Computed values

Within rev-vdW-DF2, the band of the O-H stretch of weakly hydrogen-bonded OH bonded to Si (the lower in wavenumber of 2 such; 2 modes per cell) at the reacting site before the step O-H* + SiMe3Cl → O-SiMe2Cl* + CH4 on (101)-oriented alpha-cristobalite SiO2 with 4.9 Q3 Si-OH surface sites per nm² (supercell cross-section 1.6 nm²) (remark: not checked against measurements) is found to have an infrared intensity (per cell, field normal to the surface) of 34 km/mol.